Formula & Symmetry & System & Theory & Remark & Net moment [μB/atom] \\
\hline
intermetallic Cr$_{2}$FeAl & Pmmm & (001) biaxial strain, ε = +2.4% & DFT (PBEsol) & doubtful & 0.3 \\